DFT results

| compound | symmetry | method | remark | formation energy referenced to the I4 phases of MoOCl4 and MoOI4 [meV per atom] |
|---|---|---|---|---|
| Mo2O2I7Cl | P1 | vdW-DF-C09 | doubtful: the cell and its end members may not have kept one structure | 5.288 |